DFT results

Measurements on SiC (6H, P63mc) find a hole mass of 1 m_e (p-type, Hall measurements).
Q: What does GLLB-SC give for moissanite-6H (SiC) (+4.5% biaxial strain in (0001), no Poisson relaxation)?
A: The harmonic mean of the directional hole effective masses is 0.625 m0.

Task: estimate the PBEsol+U result for PbGeSi2O8 (space group P3m1).
Answer: harmonic mean of the directional hole effective masses 2.278 m0